We ran PET-OMAD-S (machine-learned potential) on neutral V_Sb (site 2 of 2) in GeBi2Sb2Te7 (P3m1) (36-atom supercell, elemental reference states) (remark: doubtful: it includes the strain energy of another functional's geometry) and found that its defect formation energy is 1.5 eV.